First-principles data

With r²SCAN, we obtain for tetragonal BePd₂S₃ in I4̄m2 a ρ_calc of 5.06 g/cc, an energy relative to the most stable decomposition products of 11 meV/atom and a cohesion energy of 4.17 eV per atom.
With DD-r2SCANH with spin-orbit coupling, we obtain for rhombohedral AgBiTi₂O₆ in R3 a smallest vertical gap relative to the band gap Eg, both from DD-r2SCANH of 0.21 eV.
With Boltzmann equation in the hybrid HSE06, we obtain for tetragonal Li₂CuTaSe₄ in P4̄2m (temperature: 300) an orientationally averaged κph at T = 300 K from the BTE with HSE06 force constants of 3.79 W/(m K), a κL along the lowest-κL direction (HSE06, 300 K) of 2.35 W/(m K), a lattice thermal conductivity anisotropy κ_max/κ_min at 300 K (HSE06) of 2.8, a mean relative phonon linewidth at 300 K (HSE06) of 2.5 % and a ratio of coherences' conductivity κC to total lattice thermal conductivity at 300 K (Boltzmann equation, HSE06) of 1.64 %.
With r²SCAN, we obtain for tetragonal CsSrLaNi₆P₆ in P4/nmm a signed spin polarisation of the current (majority +, minority −) of 0.00 %, a smallest unscreened plasma frequency for any polarisation direction of 0.26 eV, a highest Drude plasma frequency along any direction of 4.94 eV, a ρλ product of 14.4 10⁻¹⁶ Ω m², a best-axis resistivity scaling figure of merit ρ0 × λ of 9.6 10⁻¹⁶ Ω m² and an rms group velocity of electrons at the Fermi energy of 4.50 10⁵ m/s.
With r2SCAN, from the optical spectrum, we obtain for trigonal La₂AlI₂ in P3̄m1 a plasma frequency of the conduction electrons of 1.91 eV.
Calculations on Mg2Ni3Cd3 in P4/mmm with GGA-PBEsol yield a volume per atom of 15.6 Å³ per atom.
With r²SCAN, we obtain for PbBi in P63/mmc a modulus of elasticity in shear of 9.8 GPa and an elastic modulus of 27.4 GPa.
With r2SCAN+U, we obtain for TiVO4 in I41md a wavenumber of the lowest optical phonon at the Γ point of -38 cm^-1.
With r2SCAN+rVV10, we obtain for rhombohedral LiGaAlSnSb in R3m a ρ_calc of 4.67 g/cc and a cohesion energy of 3.15 eV per atom.
With r²SCAN, we obtain for rhombohedral MgBe₃B₂N₂ in R3m a modulus of elasticity in shear of 144 GPa and an elastic modulus of 342 GPa.
Calculations on a (112)-oriented surface of stannite-type AZTS with r2SCAN+rVV10 yield an E_surf of 0.64 J/m².
Calculations on monoclinic Cu₂Ta₄O₁₁ in C2/c (temperature: 300) with Boltzmann equation in r2SCAN+U yield a mean phonon thermal conductivity κph at 300 K calculated using r2SCAN with a Hubbard U correction of 2.17 W/(m K), a minimum over directions of the lattice thermal conductivity κl at 300 K from Boltzmann transport using r2SCAN with a Hubbard U correction of 1.73 W/(m K), a κL,max/κL,min at 300 K from the r²SCAN+U phonon BTE of 1.66, a mean relative phonon linewidth at 300 K (r2SCAN+U) of 3.3 % and a wave-like tunneling fraction of the lattice thermal conductivity at 300 K from the Boltzmann transport equation with r2SCAN+U of 30.00 %.
With PBEsol, with the gap widened to HSE06's, we obtain for tetragonal silicon ditelluride in I4̄2d (carriers: electrons) an ε∞ (scissor-corrected to the HSE06 gap) of 7.6 and a static dielectric constant ε0 with a scissor correction to the HSE06 gap of 10.0.
With HSE, we obtain for B2O3 in Aea2 (temperature: 300) a lattice thermal conductivity along the most conductive direction at 300 K from the Boltzmann transport equation with HSE06 of 72.77 W/(m K), an average lattice thermal conductivity without isotope scattering at 300 K from the Boltzmann transport equation using HSE06 of 70.81 W/(m K), a fractional four-phonon scattering rate Γ4/Γ_tot of heat-carrying phonons at 300 K from the HSE06 Boltzmann transport equation (BTE) of 8.9 %, a phonon mean-free-path at a normalised accumulated thermal conductivity of 0.5 at 300 K (Peierls–Boltzmann equation, HSE06) of 192.5 nm, a BTE-calculated a-axis lattice thermal conductivity κL at T = 300 K at the HSE06 level of 63.94 W/(m K) and a lattice thermal conductivity along the b axis at 300 K from the Boltzmann transport equation with HSE06 of 72.27 W/(m K). When B2O3 (amorphous) is measured, the thermal conductivity is 0.58 W/(m K) (300 K).
Calculations on tetragonal NiIr₂O₆ in P4₂/mnm with Meep, on r2SCAN yield a wire grid polarizer contrast ratio at 193 nm of 31.4 dB and a 193 nm transmittance as a wire-grid polarizer of 27 %.
With r²SCAN, we obtain for LiHf3N4 in I4/mmm a lowest principal plasma energy of 4.13 eV, a ratio of the two largest principal plasma energies (smaller/larger) of 1, a solar absorptance αs (flat surface) of 49 %, a light transmittance τv of a layer of thickness 10 nm under daylight illumination of 89 %, a localised surface plasmon Q factor (−ε1/ε2) for 633 nm light of 0.00 and an optical reflectance for 633 nm light of 20 %.
Calculations on monoclinic YGaAlN₃ in Cc with r2SCAN, of the electrons alone, at long wavelengths yield a birefringence magnitude of 0.028 and a refractive index of 2.320.
With full matrix elements in PBEsol, on HSE06's bands, we obtain for rhombohedral NaHoS₂ in R3̄m (carriers: electrons) an electron mobility calculated with full electron–phonon matrix elements of 56 cm2/V·s.
Calculations on orthorhombic Mg₄NiO₅ in Immm (temperature: 300) with Boltzmann equation in PET-OMat, on a structure that the potential relaxed and DFT didn't yield an average κL at 300 K (MLIP, BTE) of 23.76 W/(m K), a maximum directional lattice thermal conductivity κ_lat at T = 300 K (BTE with MLIP force constants) of 29.43 W/(m K), a smallest eigenvalue of κ_lat (ML potential, phonon BTE, T = 300 K) of 20.06 W/(m K), a ratio of κL along the most conductive direction to that along the least conductive at 300 K (Boltzmann transport, ML interatomic potential) of 1.47, an average isotopically pure lattice thermal conductivity at 300 K (BTE, machine-learning potential) of 25.05 W/(m K) and a mean frequency-normalised phonon linewidth at 300 K from MLIP-based Boltzmann transport of 1.09 %.
With PBE0, we obtain for cubic BaSr₇Ac₈Ga₈Ti₈O₄₈ in F4̄3m a formation enthalpy of -3.06 eV per atom.
With r²SCAN, we obtain for a (021)-oriented surface of orthorhombic Zr₆Re₂Os in Cmcm an electron work function of 3.33 eV.
With r2SCAN+rVV10, we obtain for Ag3TaTe4 in P-43m (temperature: 300) a phonon thermal conductivity along the c axis at 300 K from r2SCAN Boltzmann transport calculations of 2.17 W/(m K).
Calculations on tetragonal Hf₂Al₅Si in P4̄m2 (spin-orbit: if heavy) with the Boltzmann equation for a metal (on r2SCAN's electron-phonon coupling, with PBEsol's spin-orbit correction) yield a phonon-limited electrical resistivity at 300 K of 13.07 uOhm cm, an electrical resistivity due to phonon scattering at 300 K in the direction of highest conductivity (r²SCAN plus any spin-orbit coupling correction) of 11.17 uOhm cm, a resistivity anisotropy ρ_max/ρ_min (r2SCAN, with any spin-orbit correction) of 1.78, a r2SCAN electron mean free path at 300 K, including any spin-orbit correction of 21.9 nm, a r2SCAN Drude scattering time τ of electrons at 300 K, including any SOC correction of 28.9 fs and a r2SCAN square-wire resistivity ρ (w = 8 nm, T = 300 K, any SOC correction included) of 45.8 uOhm cm.
With r²SCAN, we obtain for BaCaZn2O4 in Cm a volume per atom of 13.9 Å³ per atom.